Simulation summary

Q: What does ωB97M(2)//PBE0-D3(BJ) give for the gas-phase reaction In(NMe2)(OiPr)2 → In(OiPr)2 + NMe2 (remark: not checked against measurements)?
A: The BDE at 298 K is 233.6 kJ/mol.

Q: What does r2SCAN+rVV10//rev-vdW-DF2 give for the reaction chd* → cyclo[CH2CHCHCHCHCH]* + H* on Al-terminated γ-TiAl(110) (chd: 1,3-cyclohexadiene) (remark: the same calculation in rev-vdW-DF2 missed its lab check; the slab's lower magnetic state isn't used)?
A: The ETS − EIS, with the adsorbed reactant as initial state is 0.83 eV and the apparent activation energy relative to the gas-phase reactant is 0.16 eV.

Task: estimate the transition-state theory on optB88-vdW//r2SCAN+rVV10 result for the reaction [C4H9S]* + Ru(EtCp)2 → EtCp* + [C4H9S]Ru(EtCp) (Ru(EtCp)2 = bis(ethylcyclopentadienyl)ruthenium) at a full inhibitor layer of butanethiol (bound by BuSH → C4H9S* + ½ H2; 5.7 per nm²), less one molecule per cell, on bare (0001) face of ruthenium (10 Pa gas pressure, 1.57 nm² cell) (remark: not checked against measurements; an inhibitor lifts off the surface, over an unknown barrier; from a constrained structure, not a true saddle; includes a rearrangement of the surface; its electronic state is in doubt; the final products' energy is unknown; the top may be a constrained point on the way into the layer; with estimated vibrations).
Answer: log10 of the site-normalised net rate (s⁻¹) at 150 °C, parallel reactions not considered -22.8, log10 of the site-normalised net rate (s⁻¹) at 250 °C, parallel reactions not considered -18.8 and log10 of the site-normalised net rate (s⁻¹) at 350 °C, parallel reactions not considered -16.0

Q: What does r2SCAN+rVV10 give for the band of the symmetric N-H stretch of weakly hydrogen-bonded NH2 bonded to Si (7 modes per cell) at the reacting site before the step N-H* + MoCl5 → N-MoCl4* + HCl on β-Si₃N₄(0001) surface terminated with 6.0 NH₂ and 6.0 NH per nm² (A_cell = 1.5 nm²) (remark: such values missed their lab check in r2SCAN+rVV10)?
A: The lowest harmonic frequency in the band is 3496 cm^-1 and the highest harmonic frequency in the band is 3500 cm^-1.

Task: estimate the RPBE//rev-vdW-DF2 result for the reaction CHCCHO* + O* → CHCCO* + OH* on Cu(111).
Answer: Ea relative to separately adsorbed reactants 0.88 eV

Task: estimate the CCSD(T)//ωB97X-D3(BJ) result for the gas-phase EI fragmentation pathway SrCl₂ + e⁻ → SrCl + Cl⁺ + 2e⁻ (remark: not checked against measurements).
Answer: 0 K thermochemical threshold energy 17.74 eV

Q: What does DFT (PBEsol) give for P substituting for Cu at the coincidence interface of Al-terminated θ-CuAl2(001) with TiN(001) (one solute atom per 0.72 nm², matched at 1:4 surface cells, rotated by 0°, TiN strained by 0.3% and 0.3%) (remark: the same calculation in r2SCAN missed its lab check; an idealized interface, with no sites tried inside the TiN)?
A: The ΔW_sep per solute atom (Rice-Wang), solute on the CuAl₂ fracture surface, negative for embrittlement is -1.02 eV.

Task: estimate the r2SCAN+rVV10 result for trimethylaluminium adsorbed on a full inhibitor layer of aniline (bound by aniline → C6H6N* + ½ H2; 2.0 per nm²) on bare (110) face of tungsten (slab cell with a surface area of 1.48 nm²).
Answer: shortest Al–W distance between the molecule and the surface (Al in the molecule, W in the surface) 2.75 Å and Al height of the precursor above the pristine layer's top heavy atom -0.1 Å

Q: What does r2SCAN+rVV10 give for La- and F-doped o-HfO₂ (Pca2₁), La on 3.12% of cation sites and F on 1.56% of anion sites (zero stress, one Hf₃₁LaO₆₃F SQS supercell, coherent switching path through the t-phase) (remark: this method missed its lab check; the tetragonal structure is distorted; real films switch at far lower fields)?
A: The Ec (intrinsic, max. path slope, forward) is 21.3 MV/cm and the Ec,int from the path's maximum slope, backward direction is 19.2 MV/cm.

Task: estimate the HSE06-D3(BJ)//r2SCAN+rVV10 result for the etch step (*Ge)2SiF2 + F2(g) → (*Ge)SiF3 + *GeF (F2 breaking the Si-Ge back bond; once the site has reacted with 1 F2; Ge in place of three of the site's Si neighbours) on (2×1)-reconstructed Si(100) carrying one F on every dimer atom (A = 1.18 nm² per surface cell) (remark: not checked against measurements).
Answer: lowest reaction energy found among the sites, separated reactants to product -6.89 eV

Task: estimate the r2SCAN+rVV10//rev-vdW-DF2 result for O₂ dissociation (O₂* → 2 O*) on Rh(111) with 1.3 preadsorbed Cp ligands per nm² (lateral cell area: 1.57 nm²) (remark: the same calculation in rev-vdW-DF2 missed its lab check on clean surfaces' barriers; any barrier to entering the layer is left out; the slab's lower magnetic state isn't used).
Answer: apparent activation energy relative to the gas-phase reactant -1.72 eV

Q: What does PBEsol on r2SCAN+rVV10 geometries give for perovskite SrTiO₃ with 7 Ti replaced by Sn in a supercell of 8 formula units (one stress-free SQS supercell, P-1 symmetry, apc ≤ bpc ≤ cpc) (remark: not checked against measurements)?
A: The a-axis Born effective charge averaged over the Sr atoms is 2.51 e, the mean strontium dynamical effective charge along the b axis is 2.54 e, the average dynamical effective charge of strontium in the c direction is 2.56 e, the a-axis Born effective charge averaged over the Sn atoms is 4.39 e, the mean tin dynamical effective charge along the b axis is 4.39 e and the average dynamical effective charge of tin in the c direction is 4.39 e.

Task: estimate the LC-ωPBE-D3(BJ)/SMD//B3LYP-D4 result for acid hydrolysis of the Si–N bond in the SiCN cluster model Si(CH₃)(NH₂)₂-NHSiH₃ by aqueous H₃O⁺ (associative pathway, 3 additional explicit waters, etchant concentration 1 mol/L) (remark: this method missed its lab check).
Answer: Gibbs free energy of the reactant complex relative to the separated reactants at 25 °C -21.5 kJ/mol, ΔG of TS1 for Si-O bond formation at 25 °C with respect to the separate reactants -5.0 kJ/mol, Gibbs free energy at 25 °C of adduct intermediate Int1 referenced to the infinitely separated reactants -20.3 kJ/mol, G_rel of intermediate 2 (adduct, 25 °C, reference: reactants at infinite separation) -8.6 kJ/mol, relative Gibbs energy of the third transition state (hydrogen transfer, 25 °C, separated reactants = 0) 1.3 kJ/mol and ΔG(separated reactants → adduct IM3) at 25 °C -48.8 kJ/mol

Q: What does RPBE ΔSCF on r2SCAN+rVV10 geometries give for an F atom (bonded to Si of the surface) of reacted CF3 (split into CF2 (on Si) and F (on Si)) on pristine NiSi(010) in the Pnma setting with b as the smallest lattice parameter (0.89 nm⁻² coverage) (remark: not checked against measurements; the thin slab distorts; the surface is metastable, as it has a lower form; other products may be lower)?
A: The chemical shift of the fluorine 1s binding energy relative to fluorine bonded to hydrogen in HF vapour, corrected by adding the work function of the adsorbate-free surface is -4.90 eV.

Q: What does transition-state theory on r2SCAN+rVV10 give for the reaction [C4H9O3P]H* + HfCp(NMe2)3 → [C4H9O3P]Hf(C5H5)(NMe2)2* + HNMe2 (HfCp(NMe2)3 = (cyclopentadienyl)tris(dimethylamido)hafnium) at a full inhibitor layer of butylphosphonic acid (bound by BuPO3H2 + OH* → PC4H10O3* + H2O; 3.3 per nm²), less one molecule per cell, on amorphous HfO2 with 6.7 OH per nm² (1.19 nm² cell, gas at 10 Pa) (remark: not checked against measurements; from a constrained structure, not a true saddle; one patch of a glass that a learned potential made; with estimated vibrations)?
A: The log10 of the site-normalised net rate (s⁻¹) at 150 °C, parallel reactions not considered is 1.5, the log10 of the site-normalised net rate (s⁻¹) at 250 °C, parallel reactions not considered is -0.2 and the log10 of the site-normalised net rate (s⁻¹) at 350 °C, parallel reactions not considered is -1.3.

Task: estimate the transition-state theory on ωB97M-V result for the gas-phase reaction In(acac)3 + NH3 → In(NH2)(acac)2 + Hacac (acac: acetylacetonato) (remark: not checked against measurements; the saddle lies below the separated products; the barrier from the reactants' complex may be much higher).
Answer: log10(k′/s⁻¹), with k′ the pseudo-first-order rate constant at 100 Pa co-reactant and 200 °C -6.7, log10(k′/s⁻¹), with k′ the pseudo-first-order rate constant at 100 Pa co-reactant and 300 °C -5.1 and log10(k′/s⁻¹), with k′ the pseudo-first-order rate constant at 100 Pa co-reactant and 400 °C -4.0

Task: estimate the PBEsol ΔSCF on r2SCAN+rVV10 geometries result for a surface N atom (bonded to 3 Al, and to Al of the adsorbate; level with the adsorbate-free surface's top heavy atom; one of 2 alike) beside reacted AlCl3 (split into AlCl2 (on Al and N) and Cl (on Al)) on clean (10-10)-oriented AlN surface (1.08 nm⁻² coverage) (remark: its lab check passed, but had no case like this; other products may be lower).
Answer: EB(N 1s) (adsorbate-free surface E_vac = 0, calibrated to one experimental line) 401.69 eV and XPS chemical shift of N 1s from the substrate component 0.33 eV

Q: What does ωB97M-V//ωB97X-D3(BJ) give for gaseous La(OMe) (name: methoxolanthanum) (remark: not a one-electron transition, so may not be a spectrum's first strong band)?
A: The cation relaxation energy (E_relaxed − E_neutral geometry) is -0.03 eV.

Q: What does rev-vdW-DF2 give for an ordered monolayer of the thiol C7H8S (R-SH → RS* + ½ H2, R = benzyl) on Au(111) (clean surface) (3.43 molecules/nm², 1 per cell) (remark: this kind of calculation missed its lab check; without the metal adatoms that real thiolates bind; such changes were mostly too negative; without the herringbone reconstruction)?
A: The ΔΦ is -1.28 eV.

Q: What does ωB97M-V with measured sublimation enthalpies give for the reaction Mo(CH2CHCH2)4(g) + 2 chd(g) → Mo(s) + 2 C6H6(g) + 4 CH3CHCH2(g) (chd: 1,3-cyclohexadiene) (remark: this method missed its lab check)?
A: The reaction enthalpy ΔH at T = 298 K is -3.62 eV.

Task: estimate the r2SCAN meta-GGA result for the Fe(Ti) defect in C54-TiSi₂ (remark: not checked against measurements).
Answer: relaxation volume -6.5 Å³, local magnetic moment on the solute atom 2.0 μB, ΔM_tot (defective minus pristine cell) 1.5 μB, slope of the defect formation energy versus biaxial strain in the (001) plane (tensile positive) 103 meV/% and strain coefficient of the formation energy for uniaxial stress along [100], tension positive 60 meV/%

Q: What does r2SCAN+rVV10 give for the reaction Al-O + H2S → Al-SH + H-O of one molecule with one Al-O bond in Al₂O₃ in the amorphous state (for one 1.75 Å Al–O linkage taken as typical, its target Al having 4 bonds to O and its leaving O bridging 3 Al at 123° and 132° to the linkage, computed before adding the molecule) (remark: a learned potential made the glass)?
A: The Bader charge on the attacked Al atom is 2.48 e and the leaving O Bader charge is -1.67 e.

Task: estimate the PBEsol in Quantum ESPRESSO on r2SCAN+rVV10 geometries result for the Al(111)/wz-GaN(0001)/Al(111) heterostructure under short-circuit conditions (8 cation planes thick, fcc Al strained to fit the film, single domain) (remark: not checked against measurements; an electrode reconstructed; an interface reacted; sensitive to the k-mesh).
Answer: out-of-plane electric field in the film (negative when opposite to the polarization) 0.7 MV/cm

Q: What does PBE0-D3(BJ)//ωB97X-D3(BJ) give for the gas-phase DI channel e⁻ + CH₂OH → 2e⁻ + HOCH⁺ + H (parent molecule: hydroxymethyl radical) (remark: not checked against measurements)?
A: The 0 K thermochemical threshold energy is 12.33 eV.

Q: What does r2SCAN meta-GGA give for an O atom (bonded to 3 In and 1 Zn; to 3 In and 1 Ga without the defect; 1.74 Å from the defect) at an O vacancy (charge +2; the missing O was bonded to 3 In and 1 Zn; nearest metals Zn at 1.9 Å, In at 1.9 Å, In at 2.6 Å, In at 2.9 Å and In at 3.0 Å) in amorphous indium gallium zinc oxide with an atomic ratio of In:Ga:Zn = 3:1:2 (remark: such values missed their lab check; a learned potential made the glass)?
A: The ¹⁷O quadrupole coupling constant (C_Q) is -1.99 MHz and the quadrupole asymmetry parameter η is 0.25.

Task: estimate the HSE06 hybrid DFT result for Se-substitutional Ag in freestanding ML 2H-MoSe₂.
Answer: q at EF = E_VBM + Eg/2 0.00 e, most positive stable charge state 1 e and minimum stable charge state -1 e

Task: estimate the r2SCAN+rVV10 result for tetragonal P42/nmc ZrO₂ with Ge substituting 6.25% of the cations (in-plane cell vectors of the polar phase's (001) plane scaled by +3% biaxial strain, own orientation of lowest energy, one special quasi-random Zr₃₀Ge₂O₆₄ cell) (remark: not checked against measurements; the tetragonal cell is distorted, and is tetragonal only on average).
Answer: calculated band gap (counting any defect levels) 4.48 eV

Task: estimate the HSE06 hybrid DFT result for wurtzite AlN with B on 6.25% of the cation sites (stress-free, one quasi-random Al45B3N48 cell).
Answer: stiffened longitudinal acoustic velocity along c 11.27 km s⁻¹

Task: estimate the DFT (PBEsol) result for Y–Ce co-doped polar o-phase ZrO₂ (Pca2_1) with Y on 6.25% and Ce on 3.12% of cation sites, compensated by vacancies on 1.56% of O sites (unstressed, disorder represented by a single Zr₂₉Y₂CeO₆₃ quasirandom cell).
Answer: average low-frequency dielectric constant at constant strain 27.5, static dielectric constant for E ∥ a (long axis), clamped cell 23.2, εb at fixed strain (static) 28.9 and ε33^S (static, polar axis c) 30.4

Task: estimate the optB88-vdW//rev-vdW-DF2 result for the reaction Ta((CH3)3CN)(N(CH3)2)2(NH2)* → Ta((CH3)3CN)(HN(CH3)2)(N(CH3)2)(NH)* on N-terminated ε-TaN(10-11) (remark: the same calculation in rev-vdW-DF2 missed its lab check).
Answer: ETS − EIS, with the adsorbed reactant as initial state 0.84 eV

Q: What does LAK ΔSCF on r2SCAN geometries give for an In atom (with a share of the trapped electrons; neighbours O at 2.15, 2.18, 2.19 and 2.20 Å; nearest metal In at 2.97 Å; 2.79 Å from the defect) at interstitial H (charge -1; as a hydroxyl; nearest metals In at 2.5 Å, In at 2.7 Å, In at 2.7 Å, In at 2.7 Å and In at 2.8 Å) in indium gallium oxide (amorphous, 3 In per 1 Ga) (remark: not checked against measurements; a learned potential made the glass; it may ionize in a larger cell; metals trap two of the electrons, and in HSE06 such forms are almost never as stable as charge +1; without the cell's charged background, about 0.2 eV higher per unit of positive charge)?
A: The XPS chemical shift ΔEb of the In 3d level relative to its mean in the defect-free film is -0.68 eV.

Task: estimate the scalar-relativistic LDA result for a pair of neutral Sr and Sn atoms in vacuum (lowest-energy state found, with respect to the isolated atoms) (remark: not checked against measurements).
Answer: interaction energy ΔE_int at 0.7 Å 954.1 eV, interaction energy ΔE_int at 0.8 Å 574.7 eV, interaction energy ΔE_int at 0.9 Å 354.8 eV, interaction energy ΔE_int at 1 Å 227.8 eV, interaction energy ΔE_int at 1.1 Å 151.3 eV and interaction energy ΔE_int at 1.2 Å 102.7 eV